Computed values

At the r2SCAN+rVV10 level, t-ZrO2(001) on top of SrRuO3(101) (remark: an idealized interface; this method failed its lab check) shows an inverse interface capacitance with relaxed ions of 0.4 m²/F and an added equivalent oxide thickness with relaxed ions of 0.1 Å.

At the r2SCAN+rVV10 level, rhombohedral Al2O3(0001) on top of Pd(111) (remark: an idealized interface; this method failed its lab check) shows an inverse interface capacitance with relaxed ions of -1.6 m²/F and an added equivalent oxide thickness with relaxed ions of -0.6 Å.

According to r2SCAN+rVV10, P3221 SiO2(10-10) on Fm-3m Ir(111) (remark: an idealized interface; this method failed its lab check) has an inverse interface capacitance with relaxed ions of -2.0 m²/F and an added equivalent oxide thickness with relaxed ions of -0.7 Å.

According to r2SCAN+rVV10, LaOF(101) on top of WSi2(110) (remark: an idealized interface; this method failed its lab check) has an inverse interface capacitance with relaxed ions of -0.1 m²/F and an added equivalent oxide thickness with relaxed ions of 0.0 Å.

According to r2SCAN+rVV10, La2Zr2O7(110) on top of Au(111) (remark: an idealized interface; this method failed its lab check) has an inverse interface capacitance with relaxed ions of 3.8 m²/F and an added equivalent oxide thickness with relaxed ions of 1.3 Å.

According to r2SCAN+rVV10, P-3m1 Ca(OH)2(0001) on Fm-3m Cu(100) (remark: an idealized interface; this method failed its lab check) has an inverse interface capacitance with relaxed ions of -14.2 m²/F and an added equivalent oxide thickness with relaxed ions of -4.9 Å.